Calculated properties

formula; symmetry; system; method; remark; result
4H-SiC; -; substitutional gold on the silicon site, 4H polytype, charge -1, spin 1, on the hexagonal site of Si, about Cs symmetry, nucleus: C with 4 Si at 1.87 to 1.89 Å, 4.78 Å from the atom with the most spin, mean of 4 alike; PBEsol on HSE06 geometries; the ground state is unsure; "isotropic ¹³C hyperfine coupling constant 6.94 MHz; anisotropic ¹³C HFC A_aniso (A∥ = A_iso + 2A_aniso) 2.38 MHz; ∫(ρ↑ − ρ↓) dV over the atom's Voronoi cell 0.043 electrons"
TiCl₄/C54-TiSi₂(111) (Si termination, I precoverage 5.9 nm⁻²); -; lateral cell area: 1.36 nm²; r2SCAN+rVV10//rev-vdW-DF2; "the same calculation in rev-vdW-DF2 missed its lab check on clean surfaces; the layer has a lower arrangement that the search missed"; adsorption energy (negative values indicate binding) -0.42 eV
(2×1)-reconstructed Ge(100) surface with each dimer capped by one SH and one H and all SH on the same side of the row; -; band of the Ge-S stretch of S bonded to Ge and Mo (one mode per cell) at the reacting site after the step S-H* + MoO2Cl2 → S-MoO2Cl* + HCl, A_cell = 1.3 nm²; r2SCAN+rVV10; the product may have lower forms; "average interatomic distance in the bonds that stretch 2.300 Å; Cartesian force constant of the bonded pair projected onto the bond axis 6.9 eV/Å²"
zinc blende AlN with Ga on 16.7% of the cation sites and Lu on 16.7% of the cation sites; -; stress-free, one quasi-random Al32Ga8Lu8N48 cell; r²SCAN; not checked against measurements; cell parameter a 4.513 Å
2H-WSe₂; -; nitrogen–nitrogen defect pair (N_Se–N_Se), 2H polytype, at the measured lattice, charge 0, Cs symmetry, local vibrational mode: the 5th highest of 8; r²SCAN; -; ¹⁴N → ¹⁵N isotope shift of the harmonic frequency with both defect N atoms substituted -17.8 1/cm
diamond cubic Si; -; chromium–gold defect pair (Crᵢ–Au_Si), charge +1, spin 1, about C3v symmetry, nucleus: Si with 4 Si at 2.34 to 2.41 Å and 1 Cr at 2.50 Å, 2.5 Å from the atom with the most spin, mean of 3 alike; HSE06; may be spin-contaminated; "∫(ρ↑ − ρ↓) dV over the atom's Voronoi cell 0.030 electrons; s contribution to the site's PAW-sphere spin magnetisation -0.005 electrons; site-projected net spin of p character (PAW sphere) -0.005 electrons; integrated d spin density inside the atomic PAW sphere 0.005 electrons"
reaction Co(EtCp)2(g) + 28/3 O3(g) → Co(s) + 14 CO2(g) + 9 H2(g); -; -; RPBE//rev-vdW-DF2; this method missed its lab check, putting depositions too far uphill; "electronic energy of reaction -68.21 eV; Gibbs free energy of reaction at 200 °C and 1 bar partial pressure of each gas -76.91 eV; Gibbs free energy of reaction at 300 °C and 1 bar partial pressure of each gas -78.47 eV; Gibbs free energy of reaction at 400 °C and 1 bar partial pressure of each gas -80.05 eV"
β-Si₃N₄(0001) covered with NH₂ (6.0 nm⁻²) and NH (6.0 nm⁻²); -; "band of the Si-N stretch of NH2 bonded to Si (mixed with the motion of the slab's own bonds; rock of NH2 bonded to Si; 7 modes per cell) at the reacting site after the step N-MoF5* + N2H4 → N-MoF4(NHNH2)* + HF (earlier: MoF6 binds at N-H and loses F as HF; one surface proton had also moved), A_cell = 1.5 nm²"; r2SCAN+rVV10; "such values missed their lab check in r2SCAN+rVV10; the product may have lower forms"; "intensity-weighted mean harmonic frequency 875 1/cm; harmonic frequency with H replaced by D 809 1/cm"
gas-phase silylation Ni(tmeda)Cl2 + SiH4 → Ni(tmeda)(SiH3)Cl + HCl; -; tmeda: tetramethylethylenediamine; ωB97X-D3(BJ); -; "reacting Ni-Cl bond length in reactant 1 2.21 Å; Mayer bond order of the first reactant's reacting nickel–chlorine bond 0.83; Hirshfeld charge of Ni in the first reactant 0.28 e; length of the hydrogen–silicon bond that reacts in the second reactant 1.48 Å; Mayer bond order of the reacting H-Si bond in the second reactant 0.96"
C1 Hf1; Fm3̄m, #225; vacancy-assisted cadmium migration, substituting for C, as a complex with a vacant C site; PBEsol on r2SCAN geometries; not checked against measurements; impurity–vacancy binding energy (positive if attractive) 0.15 eV
the reaction RuCl(CO)* → Ru(CO)* + Cl* on Al/Ru-terminated RuAl(110); -; -; RPBE//rev-vdW-DF2; the top lies below the separated reactants or products; activation barrier relative to the adsorbed reactant 0.45 eV
wurtzite GaN; P63mc; interstitial Ta, net spin 1 μB at charge +4 and 0 μB at charge +3, in a metastable form at charge +3; r²SCAN; "the same atoms are lower as another defect; such values missed their lab check"; spectral width of the emission at T = 0 K (e⁻ capture, initial q = +4) 0.32 eV
beta-Ga₂O₃; C2/m, #12; hafnium–calcium defect pair (Hf_Ga–Ca_Ga), charge +1, spin 1/2, on the Ga site with 6 O at a mean 2.00 Å and the Ga site with 6 O at a mean 2.00 Å, about C1 symmetry, nucleus: O with 3 Ga at 1.84 to 1.97 Å, 2.77 Å from the atom with the most spin; HSE06; -; site-projected net spin of p character (PAW sphere) 0.060 electrons
a-InGaZnO (In:Ga:Zn = 1:3:6); -; In atom (bonded to 5 O at 2.06 to 2.18 Å), defect-free, melt-quenched sample 7; HSE06 on r2SCAN geometries; "such values missed their lab check, which had only other elements; a learned potential made the glass; the sign means little, as η is near 1"; ¹¹⁵In quadrupolar coupling constant C_Q -88 MHz
amorphous Ga-Zn mixed oxide with a molar Ga-to-Zn ratio of 1:5; -; "Ga atom (neighbours O at 1.84, 1.86, 1.88 and 1.88 Å; nearest metal Zn at 2.95 Å), defect-free, melt-quenched sample 4"; LAK ΔSCF on r2SCAN geometries; "not checked against measurements; a learned potential made the glass"; ΔBE(Ga 2p) relative to the Ga mean in the defect-free film 0.18 eV
one H atom on free-standing graphene with a six-atom hole (one ring) whose 6 rim atoms each carry one H; -; -; RPBE-D3(0) on r2SCAN+rVV10 geometries; "r2SCAN+rVV10 missed the one such barrier measured; changing places with one of the sheet's atoms may be far easier; changing places with one of the sheet's atoms is probably far easier; partly strain, at r2SCAN+rVV10's lattice constant"; "permeation barrier across the sheet relative to the landing site 2.11 eV; energy of the penetration transition state with respect to the isolated atom 0.19 eV; E_TS for penetration relative to ½ H₂ 2.47 eV; energy relative to an adatom on the pristine sheet, at the transition state for passing through 1.02 eV"
H-elimination step cyclo[C(CH₂)CCCHCH(O)]* → cyclo[C(CH)CCCHCH(O)]* + H* on an Ir(100) slab; -; -; RPBE//rev-vdW-DF2; not checked against measurements; reaction energy at infinite separation of the adsorbed species 0.41 eV
amorphous Ga-Zn mixed oxide with a molar Ga-to-Zn ratio of 5:1; -; "Zn atom (neighbours O at 1.98, 2.02, 2.16 and 2.18 Å; H at 1.68 Å; nearest metal Ga at 2.75 Å; 1.68 Å from the defect) at interstitial H (charge -1; as H on metal; nearest metals Zn at 1.7 Å, Ga at 1.7 Å, Zn at 2.8 Å, Ga at 3.1 Å and Ga at 3.1 Å)"; r²SCAN; "such values missed their lab check; a learned potential made the glass; usually not the lowest form at this charge"; "QCC C_Q for Zn-67 20.1 MHz; η_Q 0.32"
reaction Al(hfac)Cl* → Al(hfac)* + Cl* on Al/Cu-terminated η2-CuAl(001) (axes b < c < a); -; hfac: hexafluoroacetylacetonate; harmonic transition-state theory on optB88-vdW//rev-vdW-DF2; the same calculation in rev-vdW-DF2 missed its lab check on barriers; "log10(k_1/s⁻¹), forward step, T = 200 °C 6.1; log10(k_1/s⁻¹), forward step, T = 300 °C 7.3; log10(k_1/s⁻¹), forward step, T = 400 °C 8.1; log10 of the reverse rate coefficient in s⁻¹ per surface site at 300 °C, for unit coverages of the reacting species 10.9"
ligand redistribution IrH₃F₃(g) + BH₃(g) → IrH₄F₂(g) + BH₂F(g); -; -; ωB97X-D3(BJ); "a species has a lower, rearranged form; a species is a high-lying quartet, not what would really form"; "298 K reaction entropy at 1 bar 22.1 J/(mol K); ΣZPE(products) − ΣZPE(reactants) -1.6 kJ/mol"
amorphous In-Ga mixed oxide with a molar In-to-Ga ratio of 1:2; -; "O atom (bonded to 3 In and 1 Ga; 2.95 Å from the defect) at an O vacancy holding one H (charge +1; as H on metal; the missing O was bonded to 1 In and 2 Ga; nearest metals Ga at 1.9 Å, In at 2.3 Å, Ga at 2.5 Å, Ga at 2.8 Å and Ga at 3.5 Å)"; r²SCAN; "not checked against measurements; a learned potential made the glass; without the cell's charged background, about 0.2 eV higher per unit of positive charge; with the core hole its sign may differ"; "initial-state oxygen 1s core-electron binding energy minus its mean value in the film without defects -0.17 eV; initial-state O 1s core-level binding energy shift relative to the same atom in the defect-free structure 0.04 eV"
clean Pd(111); -; "O atom (in CO; bonded to C) of reacted Mo(CO)6 (split into C5MoO5 (on Pd) and CO (on Pd)), surface coverage 0.95 nm⁻²"; r2SCAN ΔSCF on r2SCAN+rVV10 geometries; "its lab check passed, but had no case like this; other products may be lower"; O 1s core-level binding energy (CLBE, Fermi-level reference, aligned to one measured peak) 530.75 eV
clean Pt(111); -; "Cl atom (in Cl3MoO; bonded to Mo) of the adsorbed product of the step MoOCl4 → MoOCl3* + Cl*, surface coverage 0.94 nm⁻²"; RPBE ΔSCF on r2SCAN+rVV10 geometries; "not checked against measurements; the program warned about the relaxation's electronic state; the product may have lower forms; a charge-transfer final state, so the main line may lie higher"; BE(Cl 2p3/2) + Φ(adsorbate-free surface) − BE(Cl 2p3/2, Cl bonded to Mo in MoOCl₄ gas) -2.45 eV
Ru diffusion along the coincidence interface of Mo(001) with TiN(001); -; 8:9 surface unit cells, twist angle 45°, in-plane strain in TiN of -0.7% and -0.7%; RPBE; "the same calculation in r2SCAN missed its lab check; an idealized interface"; "excess energy of Ru on a substitutional site over the most favorable Ru configuration there 0.00 eV; energy of the Ru–vacancy pair on the Mo lattice sites above the Ru ground-state configuration there 0.60 eV; interstitial or interstitialcy Ru defect energy, with the most stable Ru state there as zero 2.09 eV"